Simulation summary

r²SCAN+rVV10 predicts that a shorted capacitor of polar (Pca21) Hf0.5Zr0.5O2 (001) between Ru(0001) electrodes (8 cation planes thick, ordered alloy, hcp Ru strained to fit the film, abrupt single-domain model, polarization counted from cubic fluorite, polarized from bottom to top, with one O moved from the film's outermost layer into the electrode at the top interface, one per 79 Å², neutral cell, planes counted from the interface that the polarization points away from) (remark: not checked against measurements; the electrode is strained by up to 5.9%) has a Fermi-level density of states of cation layer 1 of 0.059 per eV per cation, a Fermi-level density of states of cation layer 2 of 0.0033 per eV per cation, a Fermi-level density of states of cation layer 3 of 0.00021 per eV per cation, a Fermi-level density of states of cation layer 4 of 1.9e-05 per eV per cation, a Fermi-level density of states of cation layer 5 of 4.9e-05 per eV per cation and a Fermi-level density of states of cation layer 6 of 0.00060 per eV per cation.

r²SCAN+rVV10 gives wurtzite AlN(0001) sandwiched between short-circuited Ru(0001) electrodes (8 cation planes thick, hcp Ru strained to fit the film, abrupt single-domain model, with 1/3 N added for each outermost cation at its top interface, polarized toward the top interface, planes counted from the interface that the polarization points away from) (remark: not checked against measurements) a Fermi-level density of states of cation layer 1 of 0.0060 per eV per cation, a Fermi-level density of states of cation layer 2 of 0.00060 per eV per cation, a Fermi-level density of states of cation layer 3 of 5.9e-05 per eV per cation, a Fermi-level density of states of cation layer 4 of 9.6e-06 per eV per cation, a Fermi-level density of states of cation layer 5 of 2.4e-05 per eV per cation and a Fermi-level density of states of cation layer 6 of 0.00028 per eV per cation.

r²SCAN+rVV10 predicts that a shorted capacitor of polar (Pca21) ZrO2 (001) between W(110) electrodes (8 cation planes thick, bcc W strained to fit the film, abrupt single-domain model, polarization counted from cubic fluorite, polarized from bottom to top, with one O moved from the film's outermost layer into the electrode at the bottom interface, one per 80 Å², neutral cell, planes counted from the interface that the polarization points away from) (remark: not checked against measurements) has a Fermi-level density of states of cation layer 1 of 0.099 per eV per cation, a Fermi-level density of states of cation layer 2 of 0.0061 per eV per cation, a Fermi-level density of states of cation layer 3 of 0.00027 per eV per cation, a Fermi-level density of states of cation layer 4 of 2.2e-05 per eV per cation, a Fermi-level density of states of cation layer 5 of 4.2e-05 per eV per cation and a Fermi-level density of states of cation layer 6 of 0.00053 per eV per cation.

r²SCAN+rVV10 predicts that a polar Pca2_1 Hf0.5Zr0.5O2(001) slab between the (110) faces of two molybdenum electrodes shorted together (8-cation-layer film, cation-ordered, strained bcc Mo electrodes matching the film, abrupt single domain, cubic fluorite taken as zero polarization, P pointing from bottom interface to top, one H added between cation planes 3 and 4 from the bottom, 1 per 79 Å², charge-neutral cell, counting starts at the interface P points away from) (remark: not checked against measurements) has a Fermi-level density of states of cation layer 1 of 0.11 per eV per cation, a Fermi-level density of states of cation layer 2 of 0.0075 per eV per cation, a Fermi-level density of states of cation layer 3 of 0.00044 per eV per cation, a Fermi-level density of states of cation layer 4 of 3.6e-05 per eV per cation, a Fermi-level density of states of cation layer 5 of 5.9e-05 per eV per cation and a Fermi-level density of states of cation layer 6 of 0.00071 per eV per cation.